Simulation summary

| crystal | space group | system | theory | result |
|---|---|---|---|---|
| orthorhombic Pd$_2$Pt$_4$Ge$_3$ | Amm2, orthorhombic | - | PBE | formation energy per atom -0.4 eV per atom |
| rhombohedral tin triphosphide (SnP$_3$) | R-3m, rhombohedral | (10-11) surface, t$_{film}$ = 10.9 Å | PBE+D3 | WF 4.3 eV |
| trigonal ordered Ga$_{0.375}$Al$_{0.625}$N | P3m1, trigonal | C$_\text{N}$ defect (site 6 of 8), 12.5% C doping | PBE+D3 | theoretical largest E$_g$ near the Fermi energy 1.433 eV; theoretical occupied-unoccupied gap 0.000 eV |
| trigonal ordered ZnSe$_{0.5}$Te$_{0.5}$ | P3m1, trigonal | (11-20) surface, t$_{film}$ = 4.2 Å | PBE | electron affinity (EA) 3.1 eV |
| monoclinic SnGeSi$_4$O$_{12}$ | C2, monoclinic | - | PBE | ρ$_{calc}$ 3.214 g/cm3; mean nearest-neighbour (NN) spacing 1.666 Å; length of lattice vector a 14.42 Å; unit-cell parameter b 4.979 Å; lattice constant c 9.108 Å; interaxial angle β in the conventional cell 128.5 deg |
| tetragonal PbSn$_4$SeTe$_4$ | I4mm, tetragonal | (100) surface, t$_{film}$ = 9.0 Å | PBE | electron affinity (EA) 4.0 eV |
| orthorhombic La$_2$Pd$_4$As$_3$P | Amm2, orthorhombic | - | SevenNet-0 (machine-learned potential) | formation energy per atom -0.9 eV per atom |
| monoclinic Cd$_2$ZnHgTe$_4$ | Cm, monoclinic | - | r2SCAN | mean atomic volume 34 Å³ per atom |